Simulation summary

compound, system, method, remark, ²⁷Al quadrupolar coupling constant [MHz], Voronoi spin population of the atom [electrons]
w-AlN, "hafnium–silicon complex (Hf_Al–Si_Al), charge +1, spin 1/2, about C1 symmetry, nucleus: Al with 4 N at 1.86 to 1.89 Å, 3.18 Å from the atom with the most spin", DD-PBE0 on HSE06 geometries, sensitive to the k-mesh, -2.03, 0.015
alpha-Al2O3, "zirconium–hydrogen complex (Zr_Al–H_i), charge -2, spin 1, about C3 symmetry, nucleus: Al with 1 H at 1.61 Å and 6 O at 1.88 to 2.15 Å, 3.4 Å from the atom with the most spin", PBEsol on HSE06 geometries, not a gapped ground state in this method, -1.34, -0.001